First-principles data

formula  system  theory  remark  result
clean InN(11-20)  reaction Al(CH3)3(g) → Al(CH3)2* + CH3* (dissociative adsorption; Al(CH3)2 goes to the N atom and CH3 to the In atom) at two bonded surface atoms (bare In and bare N), 1.40 nm² cell  ωB97M-V//r²SCAN+rVV10  not checked against measurements  adsorption energy before reaction (negative if bound) -2.93 eV; reaction energy with the separated reactants as the zero of energy, to the product -2.73 eV
one-OH-one-H-per-dimer Si(100)-(2×1) with all OH on the same side of the row  etch step (*Si)2(*SiH)Si(OH) + HBr(g) → (*Si)2(*SiH)SiBr + H2O(g) (HBr replacing OH), 1.18 nm² surface cell  ωB97M-V//r²SCAN+rVV10 with a CCSD(T) cluster correction  not checked against measurements; a proton is already shared or passed in the adsorbed state; the surface is metastable, as it has a lower form  adsorption energy before reaction (negative if bound) -0.37 eV
I-terminated Ge(100)-(2×1) (one I per dimer atom)  etch step (*Ge)2(*GeI)GeI + HI(g) → (*Ge)2GeI2 + *GeHI (HI breaking the Ge-Ge dimer bond), 1.28 nm² surface cell  HSE06-D3(BJ)//r²SCAN+rVV10  not checked against measurements  reactant adsorption energy (negative if bound) -0.29 eV; product energy minus the sum of the isolated reactant energies 0.82 eV
OH-functionalized amorphous SiO2 (4.1 groups/nm²)  reaction O-SiMe2Cl* + H2O → O-SiMe2(OH)* + HCl (co-reactant's ligand exchange; following O-H* + SiMe2Cl2 → O-SiMe2Cl* + HCl; the grafted Si is bonded to one O of the surface), 1.45 nm² supercell  HSE06-D3(BJ)//r²SCAN+rVV10 with a ωB97M-V cluster correction  not checked against measurements; one patch of a glass that a learned potential made  reactant adsorption energy (negative if bound) -0.48 eV; energy of reaction ΔE_r (reactants and products both separated) -0.10 eV; relative energy of the adsorbed product state before desorption (separated reactants = 0) -0.40 eV; ΔE for desorption of the volatile product 0.30 eV
(OH + H)/AlN(10-10) at a coverage of one OH on each surface Al and one H on each surface N  reaction O-H* + AlMe3 → O-AlMe2* + CH4 (first ligand exchange), 0.93 nm² supercell  r²SCAN+rVV10  not checked against measurements  reactant adsorption energy (negative if bound) -1.48 eV; energy of reaction ΔE_r (reactants and products both separated) -2.93 eV; relative energy of the adsorbed product state before desorption (separated reactants = 0) -3.07 eV; ΔE for desorption of the volatile product 0.14 eV
4H-SiC(0001), with one H on each top Si atom  etch step (*C)3Si• + CF4(g) → (*C)3SiF + CF3(g) (the dangling bond taking F from CF4), 0.98 nm² cell  HSE06-D3(BJ)//r²SCAN+rVV10 with a CCSD(T) cluster correction  not checked against measurements; on the hexagonally stacked one of this polytype's two terraces  reactant adsorption energy (negative if bound) -0.12 eV; energy of reaction for infinitely separated reactants and products -1.16 eV; relative energy of the adsorbed product state (separated reactants = 0) -1.31 eV; energy required to desorb the volatile reaction product 0.15 eV
β-Si3N4(0001) with 6.0 NH2 and 6.0 NH per nm²  reaction N-H* + Ti(C5Me5)(OMe)3 → N-Ti(C5Me5)(OMe)2* + MeOH (first ligand exchange), 1.50 nm² cell  HSE06-D3(BJ)//r²SCAN+rVV10 with a ωB97M-V cluster correction  not checked against measurements  reactant adsorption energy (negative if bound) -0.97 eV; energy of reaction ΔE_r (reactants and products both separated) -0.03 eV; relative energy of the adsorbed product state before desorption (separated reactants = 0) -0.49 eV; ΔE for desorption of the volatile product 0.46 eV
H-passivated GaN(0001)  reaction N2H4(g) + H* → N2H3* + H2(g) (exchange with a surface group; the molecule's H atom bonds to the surface group's H atom, and the rest of the molecule stays on the surface) at a surface Ga atom, θ_H = 0.75 ML, cell area 1.05 nm²  RPBE//r²SCAN+rVV10  not checked against measurements  adsorption energy before reaction (negative if bound) -0.98 eV; E_rxn (separated products vs. separated reactants) -0.57 eV; energy change from separated reactants to products still adsorbed on the surface -0.53 eV; energy cost of desorbing the gaseous product from the surface -0.04 eV
clean InP (001) 2×4 mixed-dimer structure  reaction H2Se(g) → SeH* + H* (dissociative adsorption; SeH goes to the In atom and H to the P atom) at the two atoms of one dimer (bare In and bare P), 2.77 nm² supercell  RPBE//r²SCAN+rVV10  not checked against measurements  reactant adsorption energy (negative if bound) -0.06 eV; E_rxn of the product vs. separated reactants -1.00 eV
bare GaP(110)  etch step HBr(g) → Br (on 1 Ga) + H (on 1 P) (HBr splitting its H-Br bond, starting over Ga and P), 1.25 nm² cell  rev-vdW-DF2//r²SCAN+rVV10  not checked against measurements  adsorption energy before reaction (negative if bound) -0.36 eV; reaction energy with the separated reactants as the zero of energy -1.39 eV; ΔE_rxn for the same dissociation from isolated reactants to the lowest-energy product located (not necessarily the bonding shown in the equation) -1.55 eV
clean GaAs(111)B-2×2  reaction Zn(CH3)2(g) → ZnCH3* + CH3* (dissociative adsorption) at two atoms of one trimer (bare As and bare As), 1.66 nm² cell  RPBE//r²SCAN+rVV10  not checked against measurements  adsorption energy before reaction (negative if bound) 0.50 eV; reaction energy with the separated reactants as the zero of energy, to the product 0.13 eV
surface-fluorinated α-Al2O3(0001), 10.2 F nm⁻²  ligand transfer F* + AlCl(CH3)2 → CH3* + AlFCl(CH3), which hands CH3 to a top Al atom (originally bonded to 2 O and 2 F; already with 1 CH3 in place of as many F), 1.37 nm² surface cell  rev-vdW-DF2//r²SCAN+rVV10  not checked against measurements; the starting surface has a lower form  adsorption energy before reaction (negative if bound) -1.47 eV; reaction energy with products still adsorbed, relative to the separated reactants -0.13 eV
clean GaSb(110) surface  etch step *Ga + *SbH2 + HF(g) → *Ga-F + SbH3(g) (HF turning SbH2 into SbH3; once the site has reacted with 2 HF), 1.58 nm² surface cell  r²SCAN+rVV10  not checked against measurements; the reference surface relaxed to a lower form  adsorption energy before reaction (negative if bound) -0.53 eV; reaction energy at infinite separation of both reactants and products 1.08 eV; reaction energy with products still adsorbed, relative to the separated reactants 0.17 eV
otherwise H-terminated diamond (111) surface  reaction H2O(g) → OH* + H* (dissociative adsorption) at two neighbouring top atoms (bare C and bare C), 0.88 nm² surface cell  r²SCAN+rVV10  not checked against measurements; a structure isn't fully relaxed; its electronic state is in doubt  adsorption energy before reaction (negative if bound) -0.34 eV; reaction energy with the separated reactants as the zero of energy, to the product -3.28 eV
c(4×4)β reconstruction of clean AlAs(001)  reaction HCl(g) → Cl* + H* (dissociative adsorption) at the two atoms of one dimer (bare As and bare As), dimer in the middle of its block, 1.28 nm² surface cell  rev-vdW-DF2//r²SCAN+rVV10  not checked against measurements  reactant adsorption energy (negative if bound) -0.18 eV; E_rxn of the product vs. separated reactants 0.45 eV
bare HfO2(-111) in the monoclinic phase  reaction N2H4 → NHNH2* + H* (dissociative adsorption), 1.31 nm² supercell  rev-vdW-DF2//r²SCAN+rVV10  not checked against measurements  reactant adsorption energy (negative if bound) -1.94 eV; E_rxn of the product vs. separated reactants -1.06 eV; reaction energy from infinitely separated reactants to the product, best site found -1.72 eV